Q: What does r2SCAN give for Cl on O's site in monoclinic ZrO2 in P21/c (charge 0, at a 3-fold site of O, C1 symmetry)?
A: The mean Cl–Zr distance (defect Cl to 2 Zr neighbours) is 2.437 Å and the total spin moment m$_{spin}$ is 1 μB.